Computed values

| Compound | Space group | System | Theory | Work function [eV] |
|---|---|---|---|---|
| orthorhombic CuGa(100) | Pnma, no. 62 | - | RPBE | 4.13 |
| MgPd2Al | P4/mmm | (103) surface | r2SCAN meta-GGA | 4.24 |
| Zr5Sn3Se | P63/mcm | (11-22) surface | r2SCAN meta-GGA | 3.96 |
| tetragonal MgPd6Sb(100) | P4/mmm, no. 123 | - | r2SCAN meta-GGA | 4.60 |
| C15 CaIr2(311) | Fd-3m, no. 227 | - | r2SCAN meta-GGA | 3.79 |
| monoclinic Ni7Ga3(001) | C2/m, no. 12 | - | r2SCAN meta-GGA | 4.44 |
| hexagonal Mn2Fe3Ge(10-12) | P63/mmc, no. 194 | - | r2SCAN meta-GGA | 3.88 |
| La6Sn3O2 | Cmmm | (112) surface | r2SCAN meta-GGA | 2.49 |